Calculated properties

baddeleyite (zirconium(IV) oxide), complex of substitutional strontium on the zirconium site and an oxygen vacancy, charge +1, spin 1/2, on the O site with 3 Zr at a mean 2.09 Å, about C1 symmetry, nucleus: Zr with 7 O at 2.04 to 2.19 Å, 2.17 Å from the atom with the most spin | DD-PBE0 on HSE06 geometries (remark: this charge is never the stable one) | quadrupolar coupling constant of ⁹¹Zr -25.6 MHz | ∫(ρ↑ − ρ↓) dV over the atom's Voronoi cell -0.015 electrons
HfZrO4 (space group Pc), Ga on Hf's site next to N on O's site, polar orthorhombic phase, Hf and Zr in alternate (001) planes, charge +3, spin 1/2, on the O site with 1 Hf and 2 Zr at a mean 2.11 Å, about C1 symmetry, nucleus: Zr with 7 O at 2.03 to 2.36 Å, 3.31 Å from the atom with the most spin | DD-PBE0 on HSE06 geometries | quadrupolar coupling constant of ⁹¹Zr -51.0 MHz | ∫(ρ↑ − ρ↓) dV over the atom's Voronoi cell 0.011 electrons